Calculated properties

ωB97M-V/SMD//B3LYP-D4 predicts that hydrolytic Si–N scission by the acid H3O⁺(aq) in a Si(NHSiH3)2(NH2)-NHSiH3 cluster representing silicon nitride (3 extra explicit H2O, [etchant] = 1 M, associative pathway) (remark: this method missed its lab check) has a relative electronic energy of intermediate 4 (adduct, separated reactants = 0) of -111.5 kJ/mol.